{"formula": "intermetallic MnNi₃Zn₄", "sg": "P4/mmm, no. 123", "xc": "MACE-MPA-0 (machine-learned potential)", "B0 [GPa]": 131}
{"formula": "HfZrSn2O8", "sg": "C222", "xc": "SevenNet-l3i5+D3(BJ) (machine-learned potential)", "B0 [GPa]": 166}
{"formula": "MoTeSe", "sg": "R3m", "xc": "optB88-vdW", "B0 [GPa]": 44}
{"formula": "3C-GaP", "measured": "bulk modulus = 89 GPa (cubic)", "xc": "r²SCAN", "B0 [GPa]": 91}
{"formula": "intermetallic IrPd", "sg": "P4/mmm, no. 123", "case": "superlattice period 1 + 1", "xc": "PBEsol", "B0 [GPa]": 295}
{"formula": "ZrSi₂CGe₂", "sg": "Imm2, no. 44", "xc": "PBE", "B0 [GPa]": 91}
{"formula": "Pt₂GeSi", "sg": "Pmc2₁, no. 26", "xc": "MACE-MPA-0 (machine-learned potential)", "B0 [GPa]": 166}
{"formula": "CdHgZn₂Te₄ (cadmium mercury zinc telluride)", "sg": "P3m1, no. 156", "case": "superlattice period 1 + 1", "xc": "Stillinger-Weber (force field)", "B0 [GPa]": 48}
{"formula": "HfTiTaNbN₄", "sg": "P2/m, no. 10", "case": "superlattice period 1 + 1", "xc": "SevenNet-0 (machine-learned potential)", "B0 [GPa]": 279}
{"formula": "Hg₂Zn₂Se₂TeS", "sg": "P3m1, no. 156", "case": "superlattice period 1 + 1", "xc": "Stillinger-Weber (force field)", "B0 [GPa]": 67}
{"formula": "LaYRh2As2", "sg": "Pmm2", "case": "2 + 2 superlattice", "xc": "PET-OMat-S (machine-learned potential)", "B0 [GPa]": 107}
{"formula": "intermetallic PdPtNi₂Zn₄", "sg": "Pmmm, no. 47", "case": "superlattice period 1 + 1", "xc": "PBE", "B0 [GPa]": 151}
{"formula": "Ag₂GaAlO₄ (silver gallium aluminum oxide)", "sg": "P3̄m1, no. 164", "xc": "MACE-MPA-0 (machine-learned potential)", "B0 [GPa]": 148}
{"formula": "GaBP₂O₈", "sg": "P4̄, no. 81", "case": "superlattice period 1 + 1", "xc": "PBEsol", "B0 [GPa]": 39}
{"formula": "ZrHfCN", "sg": "P4/mmm, no. 123", "xc": "PBEsol", "B0 [GPa]": 261}
{"formula": "CdHgAs4", "sg": "F222", "case": "1 + 1 superlattice", "xc": "PET-OMAD-S (machine-learned potential)", "B0 [GPa]": 39}
{"formula": "In2Ga2Sb3P", "sg": "P-42m", "case": "2 + 2 superlattice", "xc": "PET-OMAD-S (machine-learned potential)", "B0 [GPa]": 50}
{"formula": "RbCaYTe₃ (rubidium calcium yttrium telluride)", "sg": "Cmcm, no. 63", "xc": "MACE-MPA-0 (machine-learned potential)", "B0 [GPa]": 14}
{"formula": "InAlO₃ (indium aluminum oxide)", "sg": "Cm, no. 8", "xc": "SevenNet-0 (machine-learned potential)", "B0 [GPa]": 153}
{"formula": "ZnHgSTe", "sg": "P3m1", "xc": "Stillinger-Weber (force field)", "B0 [GPa]": 65}
{"formula": "rutile SnO2", "sg": "P42/mnm", "measured": "bulk modulus = 205 GPa", "xc": "PBE", "B0 [GPa]": 176}
{"formula": "Ta₃Nb₃Sb₂ (tantalum niobium antimonide)", "sg": "R32, no. 155", "case": "superlattice period 1 + 1", "xc": "PET-OMat-S (machine-learned potential)", "B0 [GPa]": 165}
{"formula": "Al2B2N2AsP", "sg": "P3m1", "case": "1 + 1 superlattice", "xc": "MACE-MPA-0 (machine-learned potential)", "B0 [GPa]": 129}
{"formula": "zinc blende SiGe", "case": "superlattice period 1 + 1", "xc": "PBEsol", "B0 [GPa]": 81}